Simulation summary

SCAN gives trigonal W₃ReMn₈ [P3m1] a volume per atom of 11.8 A^3/atom.
PBEsol predicts that monoclinic KHgSe [C2/m] (cell parameters taken from KHgS) has a theoretical minimum direct band gap of 1.008 eV.
optPBE-vdW predicts that triclinic AlSeF [P1̄] has a volume per atom of 19.9 A^3/atom.
LDA predicts that cubic MgMnAu₂ [Fm3̄m] has a theoretical band gap Eg of 0.00 eV.
r2SCAN gives trigonal Sn₃Ge₂Si₃ [P3m1] a heat of formation of 0.18 eV/atom.
PBEsol predicts that rhombohedral In₄GaAs₄Bi [R3m] has a heat of formation of -0.14 eV/atom.
PET-MAD-S 1.6 (machine-learned potential) gives orthorhombic Cu₂HgSiSe₂Te₂ [Aem2] a volume per atom of 25.4 A^3/atom.
PET-MAD-S 1.6 (machine-learned potential) predicts that monoclinic Ag₂ZnSiS₂Te₂ [C2] has a heat of formation of -0.39 eV/atom.
r2SCAN predicts that monoclinic LaZnSi₂ [P2₁/m] has a DOS within ~0.2 eV of EF of 0.327 states/eV per atom.
LDA gives AgYPo2 [Fd-3m] an electron effective mass of 0.08 m_e.
r²SCAN+rVV10 gives tetragonal ScMn₂Zn₄ [I4/mmm] (remark: not the ground state) a volume per atom of 15.3 A^3/atom.
PBEsol predicts that Nb3GeO6 [P6322] has a volume per atom of 13.0 A^3/atom.
r²SCAN-L gives orthorhombic Ni₂AgRu₄ [Imm2] a DOS within ~0.2 eV of EF of 0.988 states/eV per atom.
HSE06 predicts that trigonal VHf₃S₄Te₄ [P3m1] (remark: doubtful: it includes the strain energy of another functional's geometry) has a heat of formation of -1.25 eV/atom.
r2SCAN predicts that cubic potassium metaniobate (uniaxial [001] strain of +3%, laterally clamped) has a theoretical minimum direct band gap of 2.509 eV.
r2SCAN predicts that La2Ni4CuSi3 [P-4m2] (-1% biaxial strain in the (110) plane) has a strain perpendicular to the (110) plane of 1.514 %.
r2SCAN gives hexagonal LiBa₂AgP₂ [P6̄m2] a heat of formation of -0.98 eV/atom.
LDA predicts that orthorhombic TaMnNi₅Rh [Pmmm] (uniaxial strain ∥ [010]: +1.6%) has a DOS within ~0.2 eV of EF of 0.781 states/eV per atom, a spin polarization near EF of 12.08 % and a largest atomic spin magnetic moment of 3.208 Bohr magnetons.
As measured, RuSi (phase not stated) has a formation enthalpy of -84.5 kJ/mol (298 K). r2SCAN gives RuSi [Fm-3m] a heat of formation of 0.06 eV/atom.
DSH gives cyclohexasulfur (elemental sulfur) (+0.75% (0001) biaxial strain) a theoretical minimum direct band gap of 4.371 eV.
r2SCAN gives anti-CdI2-type ditantalum carbide (-3% (101̄0) biaxial strain) (remark: doubtful) a mean carrier speed at the Fermi energy of 4.591 10⁵ m/s.
PBEsol gives rhombohedral Ca₂BiI [R3̄m] a heat of formation of -1.24 eV/atom.
LDA gives tetragonal BaMn₂As₂O [P4/mmm] (all spins aligned parallel) a DOS within ~0.4 eV of EF of 0.625 states/eV per atom, a spin polarization near EF of -28.54 % and a largest atomic spin magnetic moment of 2.980 Bohr magnetons.
r²SCAN+D3(BJ) gives C4H16Cl4FeN2 [P21/c] (at 1 GPa) a largest atomic spin magnetic moment of 3.472 Bohr magnetons.